Calculated properties

germanium–hafnium neutral-atom pair in isolation, lowest electronic state found, relative to the separate atoms
functional: scalar-relativistic PBE0
remark: not checked against measurements; lacks spin-orbit coupling, which matters here
interaction energy (1 Å apart): 174.9 eV
interaction energy (1.1 Å apart): 111.0 eV
interaction energy (1.2 Å apart): 70.61 eV
interaction energy (1.3 Å apart): 45.16 eV
interaction energy (1.4 Å apart): 28.78 eV
interaction energy (1.5 Å apart): 18.08 eV

the gas-phase abstraction SiHCl3 + SiCl3 → SiHCl2 + SiCl4
functional: transition-state theory with Eckart tunneling on PW6B95-D3(BJ)//ωB97X-D3(BJ)
log10 of the rate constant in cm³ molecule⁻¹ s⁻¹ (100 °C, high-pressure limit): -23.0
log10 of the rate constant in cm³ molecule⁻¹ s⁻¹ (200 °C, high-pressure limit): -21.1
log10 of the rate constant in cm³ molecule⁻¹ s⁻¹ (300 °C, high-pressure limit): -19.8
log10 of the rate constant in cm³ molecule⁻¹ s⁻¹ (400 °C, high-pressure limit): -18.9

amorphous Si3N4 with 4.3 NH2 and 4.3 NH per nm², reaction [C3H4F3S]* + MoO2Cl2 → Cl* + [C3H4F3S]MoO2Cl at a full inhibitor layer of CF3C2H4SH (bound by CF3C2H4SH + NH2* → C3H4SF3* + NH3; 3.4 per nm²), 1.16 nm² cell
functional: optB88-vdW//r²SCAN+rVV10
remark: not checked against measurements; its edge-sharing tetrahedra may be unusually reactive; one patch of a glass that a learned potential made; the slab has a lower form
reaction energy (from the separated reactants to the adsorbed products): -0.82 eV
reaction energy (from the separated reactants to the separated products): 0.43 eV

technetium–tungsten neutral-atom pair in isolation, lowest electronic state found, the interaction energy over the bare nuclei's repulsion
functional: scalar-relativistic r²SCAN
remark: not checked against measurements
screening function (0.35 Å apart): 0.0810
screening function (0.4 Å apart): 0.0634
screening function (0.45 Å apart): 0.0497
screening function (0.5 Å apart): 0.0388
screening function (0.6 Å apart): 0.0247
screening function (0.7 Å apart): 0.0164

gaseous In(allyl)⁻, doublet, anion of: (allyl)indium
functional: ωB97X-D3(BJ)
shortest In-C distance (center to ligand): 2.707 Å
longest In-C distance (center to ligand): 2.784 Å

tetragonal GeO2, aluminum-on-germanium substitution complexed with an oxygen vacancy defect, charge +1, atom: Al with 5 O at 1.76 to 1.88 Å, part of the defect
functional: r²SCAN ΔSCF
remark: such values missed their lab check, which had only other elements
core-level Al 2p binding-energy shift (relative to Al on Ge's site at charge -1): 1.01 eV
initial-state part of the Al 2p shift (relative to Al on Ge's site at charge -1): 1.01 eV
final-state (screening) part of the Al 2p shift (relative to Al on Ge's site at charge -1): 0.00 eV

(2×1) Ge(100) with Cl on every dimer atom, one each, etch step (*Ge)2(*GeCl)GeCl + H(g) → (*Ge)2GeHCl + *GeCl• (H• breaking the Ge-Ge dimer bond), 1.28 nm² cell
functional: rev-vdW-DF2//r²SCAN+rVV10
remark: not checked against measurements; the radical is already chemically bound
adsorption energy before reaction (negative if bound): -0.68 eV

Ru-Al compound RuAl (Pm-3m, no. 221), manganese diffusion by exchange with a vacancy, on Al's site, paired with a vacancy of Al
functional: optB86b-vdW on r²SCAN geometries
remark: not checked against measurements; the vacancy wasn't relaxed in its final electronic state
solute-vacancy binding energy (positive if they attract): -0.05 eV

interstitial O at the asymmetric 48.9° grain boundary (1 -4 0)/(-10 -2 7) (Σ51) in bcc Mo, site ranked 49 of 121 from the most stable by a learned potential, 0.81 solute atoms per nm²
functional: PBEsol
remark: not checked against measurements
segregation energy from its most stable site in bulk Mo (negative if bound): -1.90 eV

wz-GaN, stress-free
functional: r²SCAN
remark: the same calculation in HSE06 missed its lab check
computed band gap: 2.36 eV

indium–barium neutral-atom pair in isolation, lowest electronic state found, positive if the Ba end is positive
functional: scalar-relativistic r²SCAN
dipole moment (0.8 Å apart): -1.23 D
dipole moment (0.9 Å apart): 0.58 D
dipole moment (1 Å apart): 2.37 D
dipole moment (1.1 Å apart): 4.08 D
dipole moment (1.2 Å apart): 5.39 D
dipole moment (1.3 Å apart): 6.33 D

tetragonal (P42/nmc) ZrO2 with uncompensated vacancies on 1.56% of the O sites, clamped to the polar phase's (001) plane at -2% biaxial strain, in its own lowest orientation, Zr32O63 cell
functional: LDA
remark: not checked against measurements
mean optical permittivity: 5.88

(2×1) Si(100) with F on every dimer atom, one each, etch step (*Ge)(*Si)SiF2 → the surface without it + SiF2(g) (SiF2 leaving; once the site has reacted with 1 F2; Ge in place of one of the site's Si neighbours), 1.18 nm² cell
functional: HSE06-D3(BJ)//r²SCAN+rVV10 with a ωB97M-V cluster correction
remark: r2SCAN+rVV10 missed its lab check on barriers; no saddle was found
activation barrier: 2.95 eV
overall barrier (largest rise from any state to a later one, desorption included): 2.95 eV

ZrBr4/α-cristobalite SiO2(101), single-silanol density 4.9 nm⁻², coverage 0.61 per nm², intact
functional: rev-vdW-DF2//r²SCAN+rVV10
remark: the same calculation in r2SCAN+rVV10 missed its lab check
adsorption energy (negative if bound): -0.80 eV

clean α-Al2O3(0001), surface Al atom (bonded to 3 O, and to Cl of the adsorbate; 0.6 Å above the adsorbate-free surface's top heavy atom; one of 3 alike) beside reacted PCl3 (split into P (on O) and 3 × Cl (on Al)), coverage 0.73 per nm²
functional: PBEsol ΔSCF on r²SCAN+rVV10 geometries
remark: its lab check passed, but had no case like this; its calibration, in a metal, may not carry over; other products may be lower
core-level Al 2p3/2 binding energy (from the vacuum level of the adsorbate-free surface, calibrated to one measured line): 78.65 eV

Sc-doped wurtzite AlN with Sc on 27.1% of cation sites, (0001) film at 0% biaxial strain, one quasi-random Al35Sc13N48 cell, uniform polarization reversal through the layered hexagonal structure
functional: PBEsol
remark: not checked against measurements
switching barrier: 231.1 meV per formula unit
energy of the reversed state relative to the start, with the dopants left in place: 2.6 meV per formula unit

sodium–phosphorus neutral-atom pair in isolation, lowest electronic state found, relative to the separate atoms
functional: scalar-relativistic r²SCAN
remark: not checked against measurements
interaction energy (2.4 Å apart): -1.195 eV

the reactant complex of the gas-phase addition WOF4 + BH3 → WH(BH2O)F4, singlet
functional: PW6B95-D3(BJ)//ωB97X-D3(BJ) (ωB97X-V for some structures)
remark: not checked against measurements
enthalpy at 298 K relative to the separated reactants: -50.9 kJ/mol

Ni substituting for Al at the Σ5 (210)[001] symmetric tilt grain boundary in CsCl-type NiAl, one antisite atom per 0.73 nm²
functional: PBEsol
remark: not checked against measurements
Rice-Wang change in the work of separation per antisite atom (negative if embrittling) (antisite atom at its most stable site on either fracture surface): 0.11 eV

In-Ga-Zn oxide (amorphous, 10:1:1 metal atomic ratio), O atom (neighbours In at 2.05 Å (which has 5 O), In at 2.17 Å (5 O), In at 2.18 Å (6 O), In at 2.26 Å (6 O); 3.9 Å from the defect) at interstitial H (charge -1; as H on metal; nearest metals In at 1.8 Å, In at 1.9 Å, Ga at 3.1 Å, Ga at 3.3 Å and In at 3.3 Å)
functional: LAK on r²SCAN geometries
remark: such values missed their lab check; a learned potential made the glass; usually not the lowest form at this charge; includes a lasting rearrangement of the glass; the sign means little, as η is near 1
quadrupole coupling C_Q of ¹⁷O: -1.74 MHz
field-gradient asymmetry η: 0.90

wurtzite-type ZnO with lithium substituted on 16.7% and scandium on 16.7% of the cation sites, stress-free, one quasi-random Zn32Li8Sc8O48 cell
functional: r²SCAN
remark: not checked against measurements
lattice constant a: 3.307 Å
lattice constant c: 4.983 Å

H-transfer step from adsorbed CH3CH2CH2C to the Ir(211) surface, CH3CH2CH2C* → CH2CH2CH2C* + H*
functional: r²SCAN+rVV10//rev-vdW-DF2
remark: not checked against measurements
reaction energy (each species adsorbed separately): -0.85 eV

gas-phase proton-transfer reaction HfI4 + N2H4 → Hf(NH2NH)I3 + HI
functional: ωB97X-D3(BJ)
reaction entropy at 298 K and 1 bar: 0.7 J/(mol K)
zero-point contribution to the reaction enthalpy: -13.2 kJ/mol

gas-phase reaction HCl + cyclo[OSiH2OSiH2OSiH2OSiH2] → HOSiH2OSiH2OSiH2OSiH2Cl, second reactant: a molecular model of a siloxane ring of four Si; surface modeled: silica
functional: CCSD(T)//ωB97X-D3(BJ)
remark: not checked against measurements; part of the path wasn't followed, so the barrier may be higher
activation enthalpy at 298 K (from separated reactants, singlet path): 88.7 kJ/mol

reaction Ti(CH3CH(CH3)OH)(CH3CH(CH3)O)2(NH)* → Ti(CH3CH(CH3)O)2(NH)* + CH3CH(CH3)OH* on N/Ti-terminated TiN(100)
functional: r²SCAN+rVV10//rev-vdW-DF2
remark: this method puts whole depositions too far uphill
reaction energy (each species adsorbed separately): 0.50 eV

gas-phase ion-pair formation e⁻ + BMe2I → BMe2⁺ + I⁻ + e⁻
functional: PBE0-D3(BJ)//ωB97X-D3(BJ)
remark: not checked against measurements
thermochemical threshold energy at 0 K: 6.79 eV

amorphous-phase InGaZnO4, Zn atom (bonded to 4 O at 1.94 to 2.07 Å), defect-free, quenched sample 6
functional: r²SCAN with semicore states
remark: such values missed their lab check; a learned potential made the glass
quadrupole coupling C_Q of ⁶⁷Zn: 41.9 MHz

hydroxylated h-La2O3(0001) with 10.0 OH/nm², reaction O-Hf(NMe2)3* + H2O → O-Hf(NMe2)2(OH)* + HNMe2 (co-reactant's ligand exchange; following O-H* + Hf(NMe2)4 → O-Hf(NMe2)3* + HNMe2; the grafted Hf is bonded to one O and two OH of the surface), 1.20 nm² cell
functional: ωB97M-V//r²SCAN+rVV10
remark: not checked against measurements
adsorption energy before reaction (negative if bound): -0.87 eV
reaction energy (from the separated reactants to the separated products): -0.67 eV
reaction energy (from the separated reactants to the adsorbed products, before desorption): -0.77 eV
desorption energy of the gaseous product: 0.09 eV

elementary step HCHO* + * → HCO* + H* on Al3Ta(110) with Al termination
functional: RPBE//rev-vdW-DF2
remark: not checked against measurements
reaction energy (each species adsorbed separately): 0.88 eV

V_O + F near the interface of a-Al2O3 on bixbyite In2O3(001), 5.2 Å into the amorphous Al2O3 from interface 1
functional: HSE06
remark: one site in one model; the defect moves or rebonds away from this site; includes a wider rearrangement of the stack; not checked against measurements
binding energy (positive if bound) relative to a free F atom (charge +1 before and after): 7.21 eV
binding energy (positive if bound) relative to a free F atom (Fermi level at the CBM of bixbyite In2O3): 7.21 eV

Al(C2H5)3I adsorbed on Al-terminated θ-CuAl2(001)
functional: optB88-vdW//rev-vdW-DF2
remark: the same calculation in rev-vdW-DF2 missed its lab check
formation energy (against Al(s), CH4(g), HI(g) and H2(g)): 1.21 eV

Al-doped (10-11)[1-210] symmetric tilt grain boundary in hcp Ru, substituting for Ru, 2.53 solute atoms per nm²
functional: r²SCAN
shortest Al-Ru distance: 2.54 Å
Bader charge of the Al solute: 2.09 e
expansion normal to the boundary, relative to the clean one: -0.02 Å